Compound & Symmetry & System & Theory & Remark & Result \\
\hline
the gas-phase dissociation AlH3(OMe2) → AlH2(OMe2) + H & - & - & r2SCAN-D4//ωB97X-D3(BJ) & not checked against measurements & bond dissociation energy D_0 3.56 eV \\
subsurface chlorine occupying an interstitial position in Cu(111) & - & Cl in its lowest-energy position at 2.15–4.3 Å depth, 2.0 atoms nm⁻² & r2SCAN+rVV10 on rescaled rev-vdW-DF2 geometries & the same calculation in rev-vdW-DF2 missed its lab check on pure metals; a whole plane shifted sideways, so it may depend on the slab's size; metastable, as a structure with a displaced host atom lies lower & Cl absorption energy relative to gas-phase HCl − ½ H$_2$ (negative = exothermic) 4.07 eV; energy difference ΔE with respect to Cl at the surface adsorption site 5.41 eV \\
P21/c Hf$_{0.5}$Zr$_{0.5}$O$_2$ & - & film constrained in plane to the (001) net of the polar phase, biaxially strained by +3%, own lowest-energy orientation, alloy modeled by one Hf$_{16}$Zr$_{16}$O$_{64}$ SQS & r²SCAN & not checked against measurements & total energy difference with respect to the Pca2_1 ferroelectric film -119.1 meV per formula unit \\
GeAsSe & Pnna & interstitial Ni, in the growth that favours it most, with chemical potentials relative to the elements of -0.64 eV for Ni & r2SCAN+rVV10 with HSE06 band edges & a lower state may be missing; not checked against measurements & E$_{form}$ at the VBM (q = +2) 0.34 eV; E$_{form}$ at the VBM (q = +1) 0.56 eV; E$_{form}$ at the VBM (q = 0) 1.46 eV; E$_{form}$ (E$_F$ at midgap) 1.46 eV \\
the reaction TaCl4* → TaCl3* + Cl* on Si-terminated TaSi2(10-12) & - & - & harmonic transition-state theory on r2SCAN+rVV10//rev-vdW-DF2 & the same calculation in rev-vdW-DF2 missed its lab check on barriers; the surface itself rearranges & log10 of the reverse rate constant in s⁻¹ at 300 °C, per site at unit coverages 3.8 \\
gas-phase OH⁺ formation via e⁻ + MoO(OH)$_2$ → MoO(OH) + OH⁺ + 2e⁻ & - & - & CCSD(T)//ωB97X-D3(BJ) & not checked against measurements; some of this molecule's thresholds have a large triples correction; a ground state's spin is unsure & thermodynamic energy threshold E$_{thr}$ at 0 K 17.29 eV \\
transition state of the gas-phase reaction Hf(CH3O)3Cp + SiH3NHSiH3 → Hf(N(SiH3)2)(CH3O)2Cp + CH3OH & - & singlet path; second reactant: a molecular model of an imide bridge; surface modeled: silicon nitride & ωB97X-D3(BJ) & - & absolute value of the imaginary frequency 1034 cm⁻¹; sum of Hirshfeld atomic charges Σq over the fragment from reactant 1 0.09 e \\
reactant complex of the gas-phase oxygen transfer Ru(chd)(CO)2 + N2O → RuO(chd)(CO)2 + N2 & - & singlet; chd: 1,3-cyclohexadiene & r2SCAN-D4//ωB97X-D3(BJ) & not checked against measurements & ΔH_298 with respect to the isolated reactants -60.9 kJ mol⁻¹ \\
Co(CH$_2$CHCH$_2$)(CO)$_3$/CoSi$_2$(110) with mixed Co/Si termination & - & - & optB88-vdW//rev-vdW-DF2 & the same calculation in rev-vdW-DF2 missed its lab check on binding energies & ΔG$_{ads}$ (harmonic approximation, 200 °C, 10 Pa) 0.64 eV; ΔG$_{ads}$ (harmonic approximation, 300 °C, 10 Pa) 0.90 eV; ΔG$_{ads}$ (harmonic approximation, 400 °C, 10 Pa) 1.16 eV \\
zinc-blende GaP & - & Si at an interstitial site, in the q = +2 charge state & HSE & from a small supercell, whose images affect the defect strongly & Si self-force constant (same in all directions) 8.7 eV/Å² \\
amorphous multicomponent oxide with In, Ga and Zn cations in a mole ratio of 5:1:6 & - & O atom (bonded to 1 In and 3 Zn at 1.98 to 2.17 Å), defect-free, melt-quenched sample 2 & LAK on r2SCAN geometries & such values missed their lab check; a learned potential made the glass & ¹⁷O NMR quadrupolar coupling parameter C_Q -4.82 MHz \\
reaction acac* → CH3C(O)CHC(CH2)O* + H* on Si-terminated NiSi2(111) & - & acac: acetylacetonate & RPBE//rev-vdW-DF2 & not checked against measurements & reaction energy for separately adsorbed reactants and products 0.10 eV \\
gas-phase reaction Ti(NMe2)3(NiPr2) → Ti(NHiPr)(NMe2)3 + propene & - & - & PBE0-D3(BJ) & not checked against measurements & reaction enthalpy ΔH$_r$ at T = 298 K 78.5 kJ mol⁻¹; entropy change of the reaction at 298 K and 1 bar 206 J/(mol K) \\
the transition state of the gas-phase reaction Al(CH3CH(CH3)O)(CH3)2 + Si(OOH)(OSiH3)3 → Al(OOSi(OSiH3)3)(CH3CH(CH3)O)(CH3) + CH4 & - & singlet path; second reactant: a molecular model of a hydroperoxide; surface modeled: silica & ωB97X-D3(BJ) & another of the model's groups binds in the highest saddle, which may lie too low & O-Si MBO (additional reactant–reactant bond) 0.55; sum of Hirshfeld atomic charges Σq over the fragment from reactant 1 0.17 e \\
the product complex of the gas-phase ligand exchange InCl3 + Al(C2H5)3 → In(C2H5)Cl2 + Al(C2H5)2Cl & - & singlet & r2SCAN-D4//ωB97X-D3(BJ) & not checked against measurements & ΔH_298 with respect to the isolated reactants -211.2 kJ mol⁻¹ \\
TiBr$_2$* decomposition to TiBr* + Br* on the Si termination of C49-TiSi$_2$(021) in the a < c < b cell setting & - & - & harmonic transition-state theory on RPBE//rev-vdW-DF2 & - & log10(k$_f$/s⁻¹) at 200 °C 12.2; log10(k$_f$/s⁻¹) at 300 °C 12.2; log10(k$_f$/s⁻¹) at 400 °C 12.2; log10 of the reverse rate constant in s⁻¹ at 300 °C, per site at unit coverages 9.3 \\
amorphous multicomponent oxide with In, Ga and Zn cations in a mole ratio of 1:4:1 & - & In atom (neighbours O at 2.08, 2.21, 2.25, 2.27 and 2.30 Å; nearest metal Ga at 2.76 Å; 2.13 Å from the defect) with the most spin in its sphere at an O vacancy (charge +1; the missing O was bonded to 1 In, 2 Ga and 1 Zn; nearest metals In at 2.1 Å, Ga at 2.4 Å, Zn at 2.6 Å, Ga at 2.8 Å and Zn at 3.2 Å) & HSE06 on r2SCAN geometries & a learned potential made the glass; this form is never the stable one in HSE06 & spin-up minus spin-down s-electron count in the atomic PAW sphere 0.139 electrons; p spin population ρ$_p$ inside the atom's PAW sphere 0.081 electrons; d component of the site-projected spin magnetisation (PAW sphere) 0.010 electrons \\
gas-phase dissociative electron attachment e⁻ + GaH(OMe) → GaH⁻ + OCH3 & - & - & r2SCAN-D4//ωB97X-D3(BJ) & not checked against measurements & thermodynamic energy threshold E$_{thr}$ at 0 K 2.10 eV \\
clean W(110) & - & reaction Hf(NMe2)4 → C8H23HfN4* + H* (by C-H scission; Hf(NMe2)4 = tetrakis(dimethylamido)hafnium) at a full inhibitor layer of butanoic acid (bound by nPrCOOH → C4H7O* + O* + ½ H2; 4.0 per nm²), A = 1.48 nm² per cell & r2SCAN+rVV10 & not checked against measurements; an unconfirmed saddle & ΔE‡ relative to the separated reactants -0.11 eV; transition-state energy relative to the adsorbed state 0.87 eV; TS energy on the inhibited surface relative to that on the uninhibited surface, each at its best site 3.51 eV \\
AlCl3 on an isolated monolayer of WS2 & - & molecular adsorption, coverage 0.72 nm⁻² & HSE06-D3//r2SCAN+rVV10 & not checked against measurements; counts from the monomer, though the vapour can be largely dimers & electronic adsorption energy ΔE$_{ads}$, exothermic negative -1.09 eV \\
reaction CH3C(CH2)CHC(CH3)CH2O* → dmpd* + O* on Ru(0001) & - & dmpd: 2,4-dimethylpentadienyl & non-spin-polarized r2SCAN+rVV10//rev-vdW-DF2 & the same calculation in rev-vdW-DF2 missed its lab check; these minima needn't be the lowest & forward activation energy from the local minimum immediately preceding the transition state 0.702 eV; barrier of the reverse reaction from the nearest minimum on the product side of the transition state 1.630 eV \\
Mo & Im-3m & in shear on (001) along [100], other stresses relaxed & GGA-PBEsol & the same calculation in r2SCAN missed its lab check & ideal shear strength (first maximum of the true stress) 22.0 GPa \\
three-coordinate Si site (bonded to 2 Si and 1 O) close to the interface in the Si(001)/nitrided SiO$_2$ IL/HfO$_2$ stack & - & 0.4 Å into the Si from interface 1, the upper (001) face of Si against SiO2, total charge 0, reaction: Si• + H2 → Si-H + H & r²SCAN & one path at one site in one model; the released atom ends up bonded, not free; only H's modes are counted; the same calculation in HSE06 missed its lab check & zero-point energy contribution to the forward reaction barrier for hydrogen (¹H) -0.130 eV; zero-point energy contribution to the forward reaction barrier for deuterium -0.092 eV; change in reverse barrier height due to zero-point energy, H case -0.210 eV; ZPVE correction to the reverse reaction barrier with D -0.148 eV; change in reaction energy due to zero-point energy, for hydrogen 0.080 eV; zero-point energy correction to the reaction energy, with deuterium 0.057 eV \\
vacuum-separated Hf$_{0.5}$Zr$_{0.5}$O$_2$ (011) slab containing 8 cation planes and constructed from the non-centrosymmetric orthorhombic structure (space group Pca2_1) & - & polar axis c, Hf and Zr in alternate planes, with 1 × (O²⁻ added on the positive face and O²⁻ taken off on the negative face) per 37 Å² cell & LDA on r2SCAN+rVV10 geometries & not checked against measurements; includes the effect of the field from its faces' net charge; it may have no barrier to the lower form; only metastable & surface excess energy per unit area relative to the parent crystal, averaged over both sides 1.920 J/m^2; E$_{rel}$ (reference: bulk monoclinic P21/c) 604.8 meV per cation \\
cubic CeO$_2$ & - & Ti at an interstitial site & HSE & this charge state isn't settled & Ti–O nearest-neighbour bond length for charge +5 1.82 Å; Ti–O nearest-neighbour bond length for charge +4 1.85 Å; Ti–O nearest-neighbour bond length for charge +2 2.23 Å \\
amorphous SiOCN with 11% H (modelled as Si40O40N18C10H14) & - & reaction Si-N + HF → Si-F + H-N of one molecule with one Si-N bond, at one 1.72 Å bond picked as typical, with the attacked Si bonded to 2 O and 2 N, and the leaving N to 3 Si at angles of 118° and 118° to the bond & PBE0-D3(BJ) on r2SCAN+rVV10 geometries & the glass is a bond-switching model; the attacked bond doesn't fully break & computed zone-centre energy gap of the cell at the product geometry 6.08 eV \\
gas-phase reaction CH2NH → CH2N + H & - & - & ωB97M-V//PBE0-D3(BJ) & - & reaction enthalpy Δ$_r$H at T = 298 K 366.1 kJ mol⁻¹ \\
GaN:S (P6_3mc, N_S = 9.2×10²⁰ cm⁻³, substitutional on 2.08% of the N sublattice) & - & neutral dopants in a periodic supercell, undoped r2SCAN lattice parameters, without SOC & r²SCAN & the same calculation in HSE06 missed its lab check & c-axis electron conductivity mass of the pristine host under equivalent rigid-band n-type doping 0.389 m₀; optical effective mass for E ⊥ c (pure host, rigid bands, equal electron count) 0.437 m₀ \\
CCCCC on Si-terminated Mo$_3$Si(110) & - & - & rev-vdW-DF2 & this method missed its lab check & formation energy referenced to gas-phase CH$_4$ and H$_2$ 8.33 eV \\
rutile TiO2 with 1 Al for Ti and 1 F for O in 8 formula units & - & lowest arrangement found, (101) film clamped to the lattice of SnO2, space group P1, the ideal rutile cell's axes, single domain at 0 K and fixed strain & DFT-LDA & the same calculation in r2SCAN+rVV10 missed its lab check; for one orientation of the dopants; the cell is polar, so this may be a frozen ferroelectric's response; undoped rutile TiO2 comes out much too soft & avg. static dielectric constant κ 72.0; out-of-plane static dielectric constant 90.4; ε$_s$ along a 57.5; static dielectric constant along b 56.3; c-axis static κ 102 \\
bare Al(111) & - & Cl atom (bonded to Hf; one of 2 alike) of intact adsorbed HfCl4, coverage 0.91 per nm² & PBEsol ΔSCF on r2SCAN+rVV10 geometries & its lab check passed, but had no case like this & Cl 2p3/2 core-electron binding energy (CEBE) from E$_F$ on a scale anchored to one measured line 198.63 eV \\
the aqueous oxidation of the Ge-Ge bond of GeH2(GeH3)-GeH3 (a cluster model of germanium) by HO2⁻ & - & 3 further explicit waters, etchant at 1 mol/L, one-step oxidation & ωB97M-V/C-PCM//B3LYP-D4 & this method missed its lab check; probably too high, as this functional overestimates saddles with a long O-O bond & Gibbs energy of the transition state relative to the separated reactants (2 Ge-O bonds form, Ge-Ge breaks, O-O breaks and H transfer, 25 °C) 113.5 kJ/mol \\